Computed values

Crystal	Symmetry	Case	Method	Lowest ω_opt(Γ) (< 0 if imaginary) [cm^-1]
Pb3ZrF10	Pmmm	-	PET-MAD-S 1.6 (machine-learned potential)	-114.1
hcp Ni	-	+3% biaxial strain in the (0001) plane	DFT-PBEsol	156.6
antifluorite Na2S	Fm-3m	-1.6% biaxial strain in the (001) plane	RPBE	188.6
TaVSe5	I4mm	-	PET-OMAD-S (machine-learned potential)	-25.70